Simulation summary

According to PBEsol on r2SCAN geometries, Nb diffusing by the vacancy mechanism in rhodium aluminide (Pm-3m, #221) (replacing aluminum, with an aluminum-site vacancy as its partner) (remark: not checked against measurements) has a vacancy–solute binding energy, positive for attraction of 0.19 eV.

At the optB86b-vdW on r2SCAN geometries level, Ca diffusing by the vacancy mechanism in C1 N1 Ti2 (I4<sub>1</sub>/amd, #141) (ordered alloy, substitutional on the Ti site, paired with a Ti vacancy) (remark: not checked against measurements) shows a vacancy–solute binding energy, positive for attraction of 0.00 eV.

At the optB86b-vdW on r2SCAN geometries level, Cr diffusing by the vacancy mechanism in titanium monosilicide (Pnma, #62) (Ti-site substitution plus Ti vacancy, b < c < a cell convention) (remark: not checked against measurements) shows a vacancy–solute binding energy, positive for attraction of 0.25 eV.

According to RPBE on r2SCAN geometries, Fe diffusing by the vacancy mechanism in trimolybdenum silicide (Pm-3n, #223) (replacing molybdenum, with a molybdenum-site vacancy as its partner) (remark: not checked against measurements) has a vacancy–solute binding energy, positive for attraction of 0.14 eV.

At the RPBE on r2SCAN geometries level, Mg diffusing by the vacancy mechanism in zirconium(III) nitride (Fm-3m, #225) (replacing zirconium, with a zirconium-site vacancy as its partner) (remark: not checked against measurements) shows a vacancy–solute binding energy, positive for attraction of 0.04 eV.

At the optB86b-vdW on r2SCAN geometries level, Ir diffusing by the vacancy mechanism in dititanium nitride (P4<sub>2</sub>/mnm, #136) (replacing titanium, with a titanium-site vacancy as its partner) (remark: not checked against measurements) shows a vacancy–solute binding energy, positive for attraction of 0.55 eV.

According to optB86b-vdW on r2SCAN geometries, Ni diffusing by the vacancy mechanism in niobium trialuminide (I4/mmm, #139) (replacing aluminum, with an aluminum-site vacancy as its partner) (remark: not checked against measurements) has a vacancy–solute binding energy, positive for attraction of -0.21 eV.

According to optB86b-vdW on r2SCAN geometries, Zr diffusing by the vacancy mechanism in dinickel silicide (Pnma, #62) (at a Ni lattice site with a paired Ni vacancy, cell axes ordered b < a < c) (remark: not checked against measurements) has a vacancy–solute binding energy, positive for attraction of 0.39 eV.

According to PBEsol on r2SCAN geometries, Sb diffusing by the vacancy mechanism in Al1 C1 Ta2 (P6<sub>3</sub>/mmc, #194) (replacing aluminum, with an aluminum-site vacancy as its partner) (remark: not checked against measurements) has a vacancy–solute binding energy, positive for attraction of 0.45 eV.

According to PBEsol on r2SCAN geometries, Fe migration by the vacancy mechanism in TaN (P-62m) (on Ta's site, paired with a vacancy of Ta) (remark: not checked against measurements; may not be converged with the cell's size) has a vacancy–solute binding energy, positive for attraction of -0.23 eV.

According to PBEsol on r2SCAN geometries, Ti migration by the vacancy mechanism in ScAl (Pm-3m) (on Sc's site, paired with a vacancy of Sc) (remark: not checked against measurements) has a vacancy–solute binding energy, positive for attraction of 0.13 eV.

At the r2SCAN meta-GGA level, Ca diffusing by the vacancy mechanism in Al3 Ru2 (I4/mmm, #139) (replacing ruthenium, with a ruthenium-site vacancy as its partner) (remark: not checked against measurements) shows a vacancy–solute binding energy, positive for attraction of 1.44 eV.

According to RPBE on r2SCAN geometries, Rh migration by the vacancy mechanism in VN (P-6m2) (on V's site, paired with a vacancy of V) (remark: not checked against measurements) has a vacancy–solute binding energy, positive for attraction of 0.70 eV.

According to r2SCAN meta-GGA, Sn diffusing by the vacancy mechanism in nickel monoaluminide (Pm-3m, #221) (from substitutional Sn on the Ni sublattice plus an Ni vacancy, the most stable pair having Sn on an Al site) (remark: not checked against measurements; the host rearranges differently round the pair and the lone vacancy) has a vacancy–solute binding energy, positive for attraction of 0.72 eV.

At the r2SCAN meta-GGA level, Cr diffusing by the vacancy mechanism in hafnium(III) nitride (Fm-3m, #225) (replacing hafnium, with a hafnium-site vacancy as its partner) (remark: not checked against measurements) shows a vacancy–solute binding energy, positive for attraction of 0.16 eV.

At the RPBE on r2SCAN geometries level, Ni diffusing by the vacancy mechanism in zirconium disilicide (Cmcm, #63) (Zr-site substitution with a V_Zr partner, c < a < b setting) (remark: not checked against measurements) shows a vacancy–solute binding energy, positive for attraction of 0.43 eV.